DFT results

| formula | symmetry | theory | remark | result |
|---|---|---|---|---|
| MgLu2HfO6 | R-3 | WC | - | hole conductivity effective mass (directional harmonic mean) 3.123 mₑ |
| RhKTe2 | No. 166 | PBEsol | doubtful | hole conductivity effective mass (directional harmonic mean) 0.549 mₑ |
| PbIn2CaI6 | No. 146 | AK13 | - | hole conductivity effective mass (directional harmonic mean) 1.837 mₑ |
| Al2RaH6 | No. 160 | HSE06 | doubtful | hole conductivity effective mass (directional harmonic mean) 1.269 mₑ |
| IrLiK2Cl6 | No. 87 | r2SCAN | - | hole conductivity effective mass (directional harmonic mean) 3.056 mₑ; Voigt–Reuss–Hill shear modulus 10.55 GPa; VRH-averaged elastic modulus E 28.17 GPa; C11 48.92 GPa; C12 16.59 GPa |
| Zn3HgMgS5 | No. 160 | r2SCAN | - | hole conductivity effective mass (directional harmonic mean) 0.547 mₑ |
| AgNaF6 | No. 148 | v2-sregTM | doubtful | hole conductivity effective mass (directional harmonic mean) 3.927 mₑ |
| BiNaF4 | No. 141 | PBEsol | - | hole conductivity effective mass (directional harmonic mean) 3.607 mₑ; Voigt–Reuss–Hill shear modulus 25.15 GPa; VRH-averaged elastic modulus E 66.49 GPa; C11 105.5 GPa; C12 31.36 GPa |
| Li2Ta3Nb3O16 | C2 | PBEsol | - | hole conductivity effective mass (directional harmonic mean) 1.927 mₑ; Voigt–Reuss–Hill shear modulus 60.64 GPa; VRH-averaged elastic modulus E 153.3 GPa; highest zone-center phonon frequency of the computed cell 887.8 cm^-1; ΔH_mix relative to LiTa3O8 (C2/c) and LiNb3O8 (C2/c) 0.414 meV per atom; VRH Poisson's ratio 0.264 |
| Cd2RaP2 | No. 164 | AM05+SOC | - | hole conductivity effective mass (directional harmonic mean) 0.130 mₑ |
| CrMg2SO8 | No. 38 | r2SCAN | doubtful | hole conductivity effective mass (directional harmonic mean) 1.921 mₑ |
| ZnSrSbH | No. 156 | LDA | - | hole conductivity effective mass (directional harmonic mean) 0.439 mₑ |
| Re2CaO8 | No. 164 | r2SCAN+D3(BJ) | - | hole conductivity effective mass (directional harmonic mean) 3.288 mₑ |
| Ba2PbV6O18 | C222 | r2SCAN | doubtful | hole conductivity effective mass (directional harmonic mean) 3.600 mₑ |
| AuAg3Se2 | No. 155 | PBEsol | - | hole conductivity effective mass (directional harmonic mean) 0.700 mₑ; C11 85.42 GPa; C12 69.68 GPa; C13 27.46 GPa; C33 75.61 GPa |
| Zn3MgSTe3 | No. 25 | SCAN | doubtful | hole conductivity effective mass (directional harmonic mean) 0.395 mₑ |